Computed values

According to a constant relaxation time in r2SCAN with spin-orbit coupling, CaAl2Si2-type BaCd₂As₂ (temperature: 300, doping: 20) has an n-type Seebeck coefficient S (CRTA, n = 10²⁰ cm⁻³, T = 300 K) of -45 uV/K and a p-type Seebeck coefficient S (CRTA, p = 10²⁰ cm⁻³, T = 300 K) of 94 uV/K. According to a constant relaxation time in r2SCAN with spin-orbit coupling, Sr5Pb3 (space group I4/mcm) (temperature: 300, doping: 20) has an n-type Seebeck coefficient S (CRTA, n = 10²⁰ cm⁻³, T = 300 K) of -18 uV/K and a p-type Seebeck coefficient S (CRTA, p = 10²⁰ cm⁻³, T = 300 K) of -7 uV/K.